Computed values

According to r²SCAN+rVV10, Al1 Ga1 Se4 Sr1(101) surface (P4/nbm, #125) (7.2 Å thin film) has a calculated band gap of 2.4 eV.
According to DFT (PBEsol), Al substituting for Zn in Ge2 Hf2 Pd1 Zn1 (Pmc21, #26) (1/4 substitution) has a ΔE_sub of -0.3 eV.